Relaxed structures from a DFT study of these cases:
- the etch step (*GeH)(*Si)2SiH + F2(g) → (*Si)2SiHF + *GeHF (F2 breaking the Si-Ge dimer bond) on Si0.5Ge0.5(100)-(2×1), with one H on each dimer atom
- the etch step F2(g) → F (on a further Ge and a further Si) + F (on the site's own Si), with the surface's Ge-Si parted (the first reaction of F2 near the Si-Ge dimer bond of (*GeH)(*Si)2SiH) on Si0.5Ge0.5(100)-(2×1), with one H on each dimer atom

They can include metastable forms, forms that only their symmetry keeps from distorting, and reference structures, such as a clean host or a free molecule. Many lattices were held, and may come from another functional. Learned potentials proposed many of the starting structures, and made any amorphous part.

A slab (2 F, 28 Ge, 24 H and 28 Si atoms), relaxed in r2SCAN+rVV10 with the first 32 atoms held:
82
Lattice="11.0667 0 0 0 11.0667 0 0 0 25" pbc="T T F"
H 3.598 0.842 6.015
H 9.121 0.841 6.005
H 4.704 1.916 6.021
H 10.257 1.954 6.036
H 0.807 3.582 6.037
H 6.372 3.599 6.016
H 1.93 4.685 6.029
H 7.483 4.721 6.046
H 9.133 6.326 6.044
H 3.584 6.371 6
H 4.724 7.489 6.036
H 10.237 7.505 6.044
H 0.831 9.102 6.049
H 6.342 9.119 6.042
H 1.928 10.234 6.016
H 7.467 10.225 6.018
Ge 2.767 0 6.959
Ge 8.3 0 6.959
Si 0 2.767 6.959
Ge 5.533 2.767 6.959
Ge 2.767 5.533 6.959
Si 8.3 5.533 6.959
Si 0 8.3 6.959
Si 5.533 8.3 6.959
Si 1.383 1.383 8.343
Ge 6.917 1.383 8.343
Si 4.15 4.15 8.343
Ge 9.683 4.15 8.343
Si 1.383 6.917 8.343
Si 6.917 6.917 8.343
Ge 4.15 9.683 8.343
Ge 9.683 9.683 8.343
Si 2.724 2.808 9.676
Si 0.059 5.511 9.713
Ge 5.545 5.528 9.724
Ge 2.737 8.283 9.744
Si 8.26 8.302 9.689
Si 5.543 11.053 9.72
Ge 0.002 0.032 9.764
Ge 8.329 2.75 9.79
Ge 4.099 1.375 11
Ge 9.679 6.918 11.001
Si 1.361 4.113 11.144
Si 6.944 4.172 11.089
Si 1.392 9.698 11.09
Si 9.734 1.416 11.208
Ge 4.149 6.909 11.196
Ge 6.913 9.671 11.167
Si 2.732 0.004 12.39
Ge 5.521 2.78 12.37
Si 8.321 5.552 12.382
Ge 11.036 8.332 12.434
Ge 8.337 0.045 12.612
Si 0.098 2.682 12.591
Ge 2.737 5.481 12.609
Si 5.5 8.319 12.604
Ge 9.66 4.159 13.827
Si 6.888 6.786 13.795
Si 4.082 9.786 13.827
Si 1.337 1.103 13.921
Ge 6.815 1.448 13.941
Si 9.821 9.754 13.939
Ge 4.183 4.033 13.968
Ge 1.361 7.022 13.953
Ge 8.324 8.239 15.012
Si 4.982 0.456 15.115
Ge 3.174 2.117 15.131
Si 6.026 5.045 15.131
Ge 7.776 3.323 15.172
Si 10.859 5.717 15.173
Ge 2.355 8.885 15.201
Si 0.385 10.316 15.554
F 9.643 6.75 15.759
H 0.307 5.142 16.443
H 7.858 8.574 16.444
H 5.355 0.021 16.494
H 0.294 0.369 16.531
H 5.719 5.508 16.515
H 2.838 2.499 16.594
H 8.188 2.99 16.624
H 2.884 8.373 16.554
F 10.87 9.143 16.621

A slab (2 F, 28 Ge, 24 H and 28 Si atoms), relaxed in r2SCAN+rVV10 with the first 32 atoms held:
82
Lattice="11.0667 0 0 0 11.0667 0 0 0 25" pbc="T T F"
H 3.598 0.842 6.015
H 9.121 0.841 6.005
H 4.704 1.916 6.021
H 10.257 1.954 6.036
H 0.807 3.582 6.037
H 6.372 3.599 6.016
H 1.93 4.685 6.029
H 7.483 4.721 6.046
H 9.133 6.326 6.044
H 3.584 6.371 6
H 4.724 7.489 6.036
H 10.237 7.505 6.044
H 0.831 9.102 6.049
H 6.342 9.119 6.042
H 1.928 10.234 6.016
H 7.467 10.225 6.018
Ge 2.767 0 6.959
Ge 8.3 0 6.959
Si 0 2.767 6.959
Ge 5.533 2.767 6.959
Ge 2.767 5.533 6.959
Si 8.3 5.533 6.959
Si 0 8.3 6.959
Si 5.533 8.3 6.959
Si 1.383 1.383 8.343
Ge 6.917 1.383 8.343
Si 4.15 4.15 8.343
Ge 9.683 4.15 8.343
Si 1.383 6.917 8.343
Si 6.917 6.917 8.343
Ge 4.15 9.683 8.343
Ge 9.683 9.683 8.343
Si 2.728 2.79 9.672
Si 0.046 5.533 9.706
Ge 5.538 5.529 9.722
Ge 2.755 8.277 9.75
Si 8.278 8.292 9.684
Si 5.529 11.055 9.721
Ge 11.06 0.049 9.77
Ge 8.336 2.739 9.795
Ge 4.085 1.363 11.038
Ge 9.693 6.933 11.04
Si 1.36 4.119 11.089
Si 6.938 4.165 11.069
Si 1.397 9.705 11.066
Ge 6.918 9.668 11.12
Ge 4.167 6.912 11.226
Si 9.716 1.401 11.25
Ge 5.53 2.774 12.373
Si 8.285 5.549 12.367
Si 2.719 11.018 12.438
Ge 0.026 8.377 12.451
Si 0.057 2.789 12.565
Ge 2.723 5.444 12.578
Si 5.589 8.306 12.6
Ge 8.315 11.036 12.621
Si 6.999 6.842 13.848
Si 4.167 9.758 13.816
Si 1.428 1.32 13.868
Ge 6.825 1.435 13.935
Ge 9.632 4.24 13.858
Ge 1.301 6.907 13.92
Ge 4.216 4.068 13.956
Si 9.745 9.637 13.97
Si 5.001 0.451 15.133
H 9.73 1.364 15.12
Si 6.052 5.092 15.112
Si 10.792 0.312 15.154
Ge 3.259 2.174 15.183
Ge 7.764 3.332 15.163
Si 10.522 6.042 15.165
Ge 8.794 7.778 15.159
Ge 2.802 8.346 15.161
F 1.699 9.494 15.956
H 3.532 7.666 16.335
H 5.359 0.025 16.516
H 5.704 5.513 16.501
H 2.856 2.525 16.63
H 8.166 2.998 16.617
H 10.868 5.636 16.556
H 8.351 8.124 16.595
F 11.058 0.144 16.723
